## SnPb3S2Se2, nanosheet
rSCAN results
remark: doubtful: it includes the strain energy of another functional's geometry
mixing energy relative to isostructural Sn2SSe and Pb2SSe sheets: -1.053 meV atom⁻¹